DFT results

revTPSS gives AsCuOPd (space group #129) a density of states within about 0.4 eV of the Fermi level of 0.549 states/eV per atom.

DFT-PBEsol gives the (100) surface of LaAu2Ag2 (space group I4/mmm) (10.0 Å film) a work function of 3.63 eV.

BEEF-vdW predicts that the neutral Vac(In) defect (site 2 of 2) in AgAu15In4 (space group #123) (40-atom cell, from the pure elements) (remark: doubtful: it includes the strain energy of another functional's geometry) has a formation energy of 0.14 eV.

AM05 predicts that AsF6H2LiO (space group #74) has a calculated widest gap near the Fermi level of 4.776 eV and a calculated gap between filled and empty levels of 4.776 eV.

DFT-r2SCAN predicts that Li6MgNa9 (space group #160) (middle pair) (remark: doubtful: it includes the strain energy of another functional's geometry) has an interaction energy of the pair (negative for attraction) of -0.301 eV.

OFR2 predicts that tetragonal tungstic oxide (space group #130) has a calculated widest gap near the Fermi level of 1.184 eV and a calculated gap between filled and empty levels of 1.184 eV. In experiments on WO3 (P21/c), the band gap is 2.6 eV (n-type).

HISS gives CuIn2Mn (space group #123) (remark: doubtful: it relaxed to a cell whose proportions differ from the given one's by over 8%) an elastic constant C13 of 40.07 GPa, an elastic constant C33 of 88.89 GPa, an elastic constant C44 of 4.14 GPa, a largest spin moment on one atom of 4.544 μB, a Poisson's ratio (Hill average) of 0.393 and a longitudinal speed of sound in a polycrystal of 3.269 km/s.

SCAN+rVV10 predicts that the (110) surface of IrCoPtAl (space group P4mm) (5.9 Å film) (remark: doubtful: it includes the strain energy of another functional's geometry) has a surface energy of 2.42 J/m².

DFT-PBEsol predicts that ordered Ta0.5Nb1.5C (space group #31) has a density of states within about 0.4 eV of the Fermi level of 0.403 states/eV per atom.

PET-OMat-S (machine-learned potential) predicts that the neutral Ge(P) defect in AuGeP2 (space group #122) (32-atom cell, from the pure elements) has a formation energy of 0.27 eV.

DFT-PBEsol gives a thin (010)-oriented layer of ordered GaP0.5As0.5 (about 14 Å thick ({11-20} on the underlying hexagonal axes)) a lattice constant a of 6.779 Å, a lattice constant b of 6.873 Å, a mean distance to the nearest neighbour of 2.339 Å and a height between the outermost atoms of 12.32 Å.

DFT-PBEsol predicts that the neutral W(Te) defect (site 1 of 3) in ordered WSe0.5Te1.5 (space group #164) (48-atom cell) (remark: doubtful) has a net spin moment of the cell of 0.000 μB and a largest spin moment on one atom of 0.000 μB.

DFT-r2SCAN gives YNb2Pd9 (space group I4/mmm) a lattice constant a of 3.968 Å and a lattice constant c of 24.36 Å.

DFT-HSE06 gives GaHSiSr (space group #156) a calculated band gap of 0.96 eV.

MS1 gives the GaGe2Pd8 (001) surface (space group #71) (11.6 Å film) a density of states within about 0.2 eV of the Fermi level of 0.455 states/eV per atom.

r²SCAN+D3(BJ) predicts that the neutral Vac(N) defect (site 1 of 2) in Al2NP (space group #156) (32-atom cell) has a largest spin moment on one atom of 0.053 μB.